{"compound": "tetragonal SnPb₃Ge₄", "space_group": "I-42m", "method": "PET-OMAD-S (machine-learned potential)", "elastic constant C44 [GPa]": 20.69, "highest zone-centre vibration of the computed cell [cm⁻¹]": 204.0, "Poisson's ratio (Hill average)": 0.344, "longitudinal speed of sound in a polycrystal [km/s]": 3.029, "transverse speed of sound in a polycrystal [km/s]": 1.476, "elastic Debye temperature [K]": 157.3}
{"compound": "B2 AlRu", "space_group": "Pm-3m", "system": "niobium atom occupying an aluminum lattice site, 25% Nb-doped", "method": "DFT-r2SCAN", "lattice constant a [Å]": 3.030, "mean distance from the doped site to its 8 nearest neighbours [Å]": 2.624, "change in volume per atom [%]": 4.944}
{"compound": "tetragonal Ga₃Al₂N₅", "space_group": "I-4m2", "system": "zinc atom occupying an aluminum lattice site, 25% Zn-doped", "method": "DFT-r2SCAN", "lattice constant a [Å]": 3.158, "lattice constant c [Å]": 22.43, "mean distance from the doped site to its 4 nearest neighbours [Å]": 2.019, "change in volume per atom [%]": 1.530}
{"compound": "GeSb₂S₂Te₂", "system": "tin atom occupying an antimony lattice site (site 1 of 2) in a sheet, 25% Sn-doped", "method": "DFT (LDA)", "height between the outermost atoms [Å]": 10.30, "mean distance from the doped site to its 3 nearest neighbours [Å]": 2.687, "change in area per atom [%]": -1.881}
{"compound": "TiO2(B)", "space_group": "C2/m", "system": "(001) surface, 6.3 Å film", "method": "PW91", "computed band gap [eV]": 2.6, "experiment": "TiO2 (TiO2 (B), C2/m): band gap = 3.0 eV (n-type)"}
{"compound": "orthorhombic TiVSi₄", "space_group": "Amm2", "method": "DFT-PBEsol", "remark": "doubtful: it includes the strain energy of another functional's geometry", "energy of formation [eV per atom]": -0.5}
{"compound": "rhombohedral PbHgS₂", "space_group": "R3m", "system": "neutral vacancy on the mercury sublattice, vs. pure elements, 28 atoms/cell", "method": "DFT (LDA)", "remark": "doubtful: it includes the strain energy of another functional's geometry", "defect formation energy [eV]": 2.4}
{"compound": "rhombohedral Al₂InGaO₆", "space_group": "R3", "method": "DFT-PBEsol", "volume [Å³ per atom]": 10}